formula	symmetry	theory	remark	CBM effective mass [m₀]
tetragonal CsLi2VO4 (cesium lithium vanadium oxide)	I-42m	GGA-PBEsol	-	2.89
rhombohedral ordered GaP0.6As0.2Sb0.2	R3m	HSE	-	0.14
tetragonal ordered NaBeAs0.75P0.25	I4mm	r²SCAN	doubtful	0.48
rhombohedral CuYTe2 (copper yttrium telluride)	R3m	rVV10	doubtful: the gap is so narrow that the bands may be inverted	1.02
rhombohedral ScAlO3 (scandium aluminum oxide)	R3c	r²SCAN	doubtful	4.46
trigonal TiGe3C4	P3m1	rSCAN	-	0.63
cubic Au3TaS4 (gold tantalum sulfide)	P-43m	DFT-LDA	-	0.21
orthorhombic Ag2MgGeS2Se2	Fmm2	mBJ	-	0.28
tetragonal YScInN3 (yttrium scandium indium nitride)	I4mm	GGA-PBEsol	-	0.28
trigonal BaLuO6Br	P312	WC	-	0.59
triclinic Cs2Au2ZrS3Se	P1	optB88-vdW	-	0.29
rhombohedral Ba2SrMn2O8 (barium strontium manganese oxide)	R-3m	r2SCAN+rVV10	-	1.56
tetragonal ordered CaGe0.5Si0.5N2	I-4	r²SCAN	-	0.36
rhombohedral BeMg4SSe4	R3m	GGA-PBEsol	-	0.20
monoclinic NaLiMgCl4 (sodium lithium magnesium chloride)	P2/m	r²SCAN	-	0.42
tetragonal YTeBr	P4/nmm	r²SCAN	-	0.42
rhombohedral CuInAl3GaS8	R3m	r²SCAN	-	0.21
tetragonal KHSe	I4mm	r2SCAN+rVV10	-	0.40
orthorhombic Tl2SBr3Cl3	Fmm2	GGA-PBEsol	-	0.40
rhombohedral ScZn3GaO6 (scandium zinc gallium oxide)	R3m	r²SCAN	-	0.32
trigonal RbInSbH	P3m1	WC	-	0.06
tetragonal Zn2PbGeP4	I-4	DFT-LDA	-	0.33
tetragonal CaZnAsF	P4/nmm	GGA-PBEsol	-	0.23
orthorhombic Al3TaO7 (aluminum tantalum oxide)	C222_1	HSEsol	-	0.86
monoclinic InGaAl4P2Sb4	Cm	r²SCAN	-	0.20
cubic ScNiAs (scandium nickel arsenide)	F-43m	GGA-PBEsol	doubtful	1.02
rhombohedral ordered In1.5Ga0.5S3	R3	HSE	-	0.11
monoclinic Ca2MgSe3 (calcium magnesium selenide)	Cc	DFT-LDA	-	0.26
tetragonal BeMgZn2S4 (beryllium magnesium zinc sulfide)	P-42m	DFT-LDA	-	0.26
monoclinic Li2BiSbS4	P2/m	GGA-PBEsol	-	0.26
cubic NbRuP (niobium ruthenium phosphide)	F-43m	AK13	-	0.30
rhombohedral CsCu2BiCl6 (cesium copper bismuth chloride)	R-3	DFT-LDA	-	0.64